Computed values

vdW-DF-C09 run on BaRuGeO6 in P312 finished: D(E) averaged from about 0.2 eV below to about 0.2 eV above EF = 0.700 states/eV per atom, largest local spin magnetic moment μ_spin = 0.001 μB
DFT (PBEsol) run on SnIn2Cu4 in R-3m, keeping the Au4In2Sn lattice (remark: doubtful) finished: D(E) averaged from about 0.2 eV below to about 0.2 eV above EF = 0.374 states/eV per atom
DFT (PBEsol) run on Co2Pt5Ni3 in C2/m, +0.8% biaxial strain in the (001) plane finished: D(E) averaged from about 0.2 eV below to about 0.2 eV above EF = 1.271 states/eV per atom, spin polarization near the Fermi level = -56.40 %, largest local spin magnetic moment μ_spin = 1.918 μB, strain energy = 1.953 meV per atom, mean in-plane stress σ∥ (positive = tensile) = 3.109 GPa
DFT (LDA) run on L12 Ni3Pt finished: D(E) averaged from about 0.2 eV below to about 0.2 eV above EF = 1.657 states/eV per atom, avg. Fermi velocity vF = 2.546 10⁵ m/s, spin polarization near the Fermi level = -56.01 %, largest local spin magnetic moment μ_spin = 0.632 μB
hybrid DFT (HSE06) run on Cu3Co in Cmmm, keeping the CoPt3 lattice finished: D(E) averaged from about 0.2 eV below to about 0.2 eV above EF = 0.284 states/eV per atom, spin polarization near the Fermi level = -14.14 %, largest local spin magnetic moment μ_spin = 2.411 μB
DFT (PBEsol) run on W3Ag in Fm-3m, keeping the FeW3 lattice finished: D(E) averaged from about 0.2 eV below to about 0.2 eV above EF = 1.085 states/eV per atom, avg. Fermi velocity vF = 2.664 10⁵ m/s
DFT (PBEsol) run on PbNi5Ge in P4/mmm finished: D(E) averaged from about 0.2 eV below to about 0.2 eV above EF = 0.248 states/eV per atom, polycrystalline shear modulus in the Voigt-Reuss-Hill approximation = 62.69 GPa, E_VRH = 167.6 GPa, second-order elastic constant C11 = 237.4 GPa, second-order elastic constant C12 = 136.1 GPa, second-order elastic constant C13 = 138.7 GPa
DFT (LDA) run on Mg2N in R-3m finished: D(E) averaged from about 0.2 eV below to about 0.2 eV above EF = 0.285 states/eV per atom, avg. Fermi velocity vF = 5.471 10⁵ m/s